DFT results

Task: estimate the DFT (LDA) result for the neutral C vacancy (V_C) in MgY3C (Pm-3m, No. 221) (pure-element reservoirs, 40-atom supercell).
Answer: formation energy E_f 0.87 eV

Task: estimate the DFT-r2SCAN result for the neutral Al vacancy (V_Al) (site 3 of 3) in Rh4PtAl5 (P4/mmm, No. 123) (pure-element reservoirs, 40-atom supercell).
Answer: formation energy E_f 2.70 eV

Task: estimate the MS-PBEl result for a neutral Ag-on-Au antisite (site 1 of 3) in Sr2Au4AgGa3 (C222) (30-atom cell, from the pure elements) (remark: doubtful: it includes the strain energy of another functional's geometry).
Answer: formation energy E_f 0.58 eV

Q: What does PET-OMat-S (machine-learned potential) give for a neutral Cu-on-Ag antisite in CaAgCu4 (F-43m) (24-atom cell, from the pure elements)?
A: The formation energy E_f is 0.45 eV.

Task: estimate the optB86b-vdW result for neutral antisite Mn on the Al sublattice (Mn_Al) in Mn4AlGe (Pmc21, No. 26) (pure-element reservoirs, 24-atom supercell) (remark: doubtful: it includes the strain energy of another functional's geometry).
Answer: formation energy E_f 1.82 eV

Q: What does PET-OMat-S (machine-learned potential) give for neutral antisite Pt on the Rh sublattice (Pt_Rh) in Ca3Pt2Rh2Ge4 (Immm, No. 71) (pure-element reservoirs, 33-atom supercell)?
A: The formation energy E_f is 0.03 eV.

Q: What does DFT-PBEsol give for the neutral La vacancy (V_La) in La2NiGeO6 (C2/m, No. 12) (pure-element reservoirs, 30-atom supercell) (remark: not the ground state)?
A: The formation energy E_f is 9.41 eV.

Q: What does DFT-HSE06 give for neutral antisite Ca on the Mg sublattice (Ca_Mg) (14-fold site) in CaMg8Al4 (C2/m, No. 12) (pure-element reservoirs, 26-atom supercell) (remark: doubtful: it includes the strain energy of another functional's geometry)?
A: The formation energy E_f is 0.09 eV.